First-principles data

Calculations on a complex of a F atom occupying an O lattice site and a F interstitial in monoclinic hafnium dioxide (No. 14) (charge +1, spin 1/2, on the O site with 3 Hf at a mean 2.08 Å, about C1 symmetry, nucleus: Hf with 7 O at 2.04 to 2.24 Å, 4.24 Å from the atom with the most spin) with PBEsol on HSE06 geometries (remark: a lower, rearranged state exists; the isotropic part lacks core polarization) yield an A_iso(¹⁷⁷Hf) of 10.2 MHz and a dipolar ¹⁷⁷Hf hyperfine coupling constant T (A∥ = a_iso + 2T) of 3.32 MHz.